First-principles data

We ran r2SCAN on SnSi4 (I-4m2) and found that its theoretical Eg is 0.38 eV.
We ran HSE06 on CuAsS2 (Pnma) (in the CuSbS2 lattice) and found that its theoretical Eg is 0.51 eV.
When Mg2Zn3Te5 (I-4m2) is calculated with HSE06, the theoretical Eg is 2.47 eV.
When La2Rh3Al (R-3m) is calculated with HSE06, the theoretical Eg is 0.00 eV.